Calculated properties

[r²SCAN ΔSCF on r²SCAN+rVV10 geometries] amorphous Ta2O5 surface at a coverage of 4.7 OH per nm², C atom (in C6H18N3Ta; bonded to 3 H and N; one of 6 alike) of the adsorbed product of the step O-H* + O-Ta(NMe2)4* → (O)2Ta(NMe2)3* + HNMe2 (earlier: Ta(NMe2)5 binds at O-H and loses NMe2 as HNMe2), adsorption density 0.79 nm⁻² (remark: not checked against measurements; one small patch, and a learned potential made the glass; the surface is metastable, as it has a lower form; the product may have lower forms): core-level C 1s binding-energy shift (relative to C bonded to 3 H and N in gaseous Ta(NMe2)5) = -0.06 eV, initial-state part of the C 1s shift (relative to C bonded to 3 H and N in gaseous Ta(NMe2)5) = 0.81 eV, final-state (screening) part of the C 1s shift (relative to C bonded to 3 H and N in gaseous Ta(NMe2)5) = -0.87 eV
[PBEsol ΔSCF on HSE06 geometries] SiO2 on the polar planes of SiC (4H polytype), C atom (bonded to 1 H at 1.08 Å and 3 Si at 1.86 to 1.87 Å; bonded to the added H; 3.9 Å into the 4H-SiC from the interface at the Si face (0001) of 4H-SiC) at a Si vacancy with added 3 H (charge 0; spin moment 1 μB; 3.1 Å into the 4H-SiC from the interface at the Si face (0001) of 4H-SiC) in a stack (remark: atoms' shifts narrowly missed their lab check; one small model of the interface; the mean of any spin-split line): core-level C 1s binding-energy shift (relative to the mean line inside the 4H-SiC without the defect) = -0.06 eV
[HSE06 ΔSCF on r²SCAN+rVV10 geometries] hydroxylated m-HfO2(-111) slab with 2.3 singly coordinated and 2.3 bridge-bonded OH groups per nm² of surface, C atom (in C6H15O3Ti; bonded to H, O and 2 C; one of 2 alike) of the adsorbed product of the step O-Ti(OiPr)3* + H2O → O-Ti(OH)(OiPr)2* + iPrOH (earlier: Ti(OiPr)4 binds at O-H and loses OiPr as iPrOH), adsorption density 0.76 nm⁻² (remark: not checked against measurements; the product may have lower forms): core-level C 1s binding-energy shift (relative to C bonded to H, O and 2 C in gaseous Ti(OiPr)4) = -0.44 eV
[PBEsol ΔSCF on r²SCAN+rVV10 geometries] adsorbate-free Ru (0001) facet, C atom (in C7H9; bonded to H and 2 C, and to Ru of the surface; one of 4 alike) of the adsorbed product of the step Ru(EtCp)2 → Ru(EtCp)* + EtCp*, adsorption density 0.99 nm⁻² (remark: not checked against measurements; the product may have lower forms): core-level C 1s binding-energy shift (relative to C bonded to H, 2 C and Ru in gaseous Ru(EtCp)2, the lower in binding energy of 2 such, after adding the adsorbate-free surface's work function) = -0.60 eV
[HSE06 ΔSCF on r²SCAN+rVV10 geometries] clean β-Ga2O3(010) slab, C atom (bonded to 3 H and Si; C-Si 1.88 Å) of intact adsorbed SiMe2(NMe2)2, adsorption density 0.73 nm⁻² (remark: not checked against measurements; the surface is metastable, as it has a lower form; at best metastable, as a reacted form is lower): core-level C 1s binding-energy shift (relative to C bonded to 3 H and Si in gaseous SiMe2(NMe2)2) = 1.53 eV
[r²SCAN ΔSCF on r²SCAN+rVV10 geometries] dehydrated a-SiO2 surface carrying free OH groups (1.4 per nm²) alongside strained, exposed Si atoms, C atom (bonded to H, 2 C and Hf; one of 8 alike) of intact adsorbed Hf(MeCp)2Me(OMe), adsorption density 0.69 nm⁻² (remark: not checked against measurements; one small patch, and a learned potential made the glass; the surface is metastable, as it has a lower form): core-level C 1s binding-energy shift (relative to C bonded to H, 2 C and Hf in gaseous Hf(MeCp)2Me(OMe), a mean over 8 such atoms) = -0.08 eV, initial-state part of the C 1s shift (relative to C bonded to H, 2 C and Hf in gaseous Hf(MeCp)2Me(OMe), a mean over 8 such atoms) = 0.62 eV, final-state (screening) part of the C 1s shift (relative to C bonded to H, 2 C and Hf in gaseous Hf(MeCp)2Me(OMe), a mean over 8 such atoms) = -0.70 eV
[PBEsol ΔSCF on r²SCAN+rVV10 geometries] adsorbate-free Pd (111) facet, C atom (in CH3Ga; bonded to 3 H and Ga) of reacted GaMe3 (split into CH3Ga (on Pd) and 2 × CH3 (on Pd)), adsorption density 0.95 nm⁻² (remark: not checked against measurements; other products may be lower): core-level C 1s binding-energy shift (relative to C bonded to 3 H and Ga in gaseous GaMe3, after adding the adsorbate-free surface's work function) = -0.66 eV
[r²SCAN ΔSCF on r²SCAN+rVV10 geometries] bare Co(0001), C atom (in CO; bonded to O, and to 3 Co of the surface) of reacted COS (split into CO (on Co) and S (on Co)), coverage 1.19 per nm² (remark: not checked against measurements; other products may be lower): core-level C 1s binding-energy shift (relative to C bonded to O and S in gaseous COS, after adding the adsorbate-free surface's work function) = -5.16 eV, initial-state part of the C 1s shift (relative to C bonded to O and S in gaseous COS, after adding the adsorbate-free surface's work function) = -1.02 eV, final-state (screening) part of the C 1s shift (relative to C bonded to O and S in gaseous COS, after adding the adsorbate-free surface's work function) = -4.14 eV
[r²SCAN ΔSCF on r²SCAN+rVV10 geometries] surface-hydroxylated (0001) α-Al2O3 (areal density of bridging OH = 15.3 nm⁻²), C atom (in a molecule with no bond to the surface; bonded to 2 H and 2 C; one of 2 alike) of intact adsorbed BuPO3H2, adsorption density 0.73 nm⁻² (remark: not checked against measurements): core-level C 1s binding-energy shift (relative to C bonded to 2 H and 2 C in gaseous BuPO3H2, a mean over 2 such atoms) = -0.96 eV, initial-state part of the C 1s shift (relative to C bonded to 2 H and 2 C in gaseous BuPO3H2, a mean over 2 such atoms) = -0.49 eV, final-state (screening) part of the C 1s shift (relative to C bonded to 2 H and 2 C in gaseous BuPO3H2, a mean over 2 such atoms) = -0.47 eV
[PBEsol ΔSCF on r²SCAN+rVV10 geometries] bare NiAl (110) substrate, C atom (bonded to O and 2 C, and to Ni of the surface; one of 2 alike) of intact adsorbed hexafluoroacetylacetone (enol), adsorption density 1.08 nm⁻² (remark: not checked against measurements): core-level C 1s binding-energy shift (relative to C bonded to O and 2 C in gaseous Hhfac, a mean over 2 such atoms, after adding the adsorbate-free surface's work function) = -3.50 eV
[PBEsol ΔSCF on r²SCAN+rVV10 geometries] bare Si(100) p(2×2) surface with tilted dimers, C atom (bonded to 3 H and C; one of 2 alike) of intact adsorbed iPrOH, adsorption density 0.85 nm⁻² (remark: not checked against measurements): core-level C 1s binding-energy shift (relative to C bonded to 3 H and C in gaseous iPrOH, a mean over 2 such atoms) = -0.23 eV
[PBEsol ΔSCF on r²SCAN geometries] zinc-blende aluminum arsenide, pair made of carbon incorporated on the arsenic sublattice and a vacant arsenic site (CAs–VAs), charge +2, atom: C with 4 Al at 1.95 to 2.05 Å, part of the defect (remark: such values missed their lab check; one k-point can split like atoms by about 0.3 eV): core-level C 1s binding-energy shift (relative to C on As's site at charge -1) = 0.93 eV
[PBEsol ΔSCF on r²SCAN+rVV10 geometries] clean β-Si3N4(0001) slab, C atom (bonded to H and C, and to Si of the surface) of intact adsorbed dicobalt hexacarbonyl tert-butylacetylene, adsorption density 0.67 nm⁻² (remark: not checked against measurements; the surface is metastable, as it has a lower form; partly dissociated, with a bond stretched by over 18%; at best metastable, as a reacted form is lower; a bond of the surface opens): core-level C 1s binding-energy shift (relative to C bonded to H, C and 2 Co in gaseous CCTBA) = -2.35 eV
[r²SCAN ΔSCF on r²SCAN+rVV10 geometries] bare GaAs (110) substrate, C atom (bonded to H and 2 C; one of 3 alike) of intact adsorbed pyridine, adsorption density 0.74 nm⁻² (remark: not checked against measurements; less sure, as electrons probably drifted into a level that the hole pulls down): core-level C 1s binding-energy shift (relative to C bonded to H and 2 C in gaseous pyridine, a mean over 3 such atoms) = -0.44 eV, final-state (screening) part of the C 1s shift (relative to C bonded to H and 2 C in gaseous pyridine, a mean over 3 such atoms) = -1.83 eV
[PBEsol ΔSCF on r²SCAN+rVV10 geometries] bare GaN (10-10) substrate, C atom (in CH3Al; bonded to 3 H and Al) of reacted AlMe3 (split into CH3Al (on Ga and N) and 2 × CH3 (on Ga)), adsorption density 1.01 nm⁻² (remark: not checked against measurements; other products may be lower): core-level C 1s binding-energy shift (relative to C bonded to 3 H and Al in gaseous AlMe3) = -0.26 eV
[RPBE ΔSCF on r²SCAN+rVV10 geometries] adsorbate-free Pt (111) facet, C atom (in C6H18N3Si; bonded to 3 H and N; C-N 1.45 Å) of reacted SiH(NMe2)3 (split into C6H18N3Si (on Pt) and H (on Pt)), adsorption density 0.94 nm⁻² (remark: not checked against measurements; other products may be lower; the hole is probably overscreened in this small cell): core-level C 1s binding-energy shift (relative to C bonded to 3 H and N in gaseous SiH(NMe2)3, after adding the adsorbate-free surface's work function) = -0.11 eV